First-principles data

Compound; Space group; System; Functional; Result
IrSn4; P3_121; evaluated at temperature T = 300 K; r2SCAN; "ω at 50% κ_ph accumulation 32 cm⁻¹; ω at 90% κ_ph accumulation 74 cm⁻¹"
LiSi2N3; Cmc21; holes; HSE06 with spin–orbit coupling; "maximum S²σ/τ at 300 K 20 ×10¹⁰ W/(m K² s); maximum S²σ/τ at 600 K 44 ×10¹⁰ W/(m K² s); maximum S²σ/τ at 900 K 62 ×10¹⁰ W/(m K² s)"
HgKS3Sb; C2/c; -; r²SCAN+rVV10 and r²SCAN; "wavenumber ν̃ of the most intense IR line 292 cm⁻¹; band strength A of the most intense IR absorption 321 km/mol; IR intensity summed over all modes 1695 km/mol; highest polar LO phonon frequency 378 cm⁻¹"
Rb3PO4; Pnma; -; r2SCAN; "square root of the per-axis mean-square displacement (MSD) of Rb at 0 K 0.051 Å; square root of the per-axis mean-square displacement (MSD) of P at 0 K 0.045 Å; square root of the per-axis mean-square displacement (MSD) of O at 0 K 0.070 Å"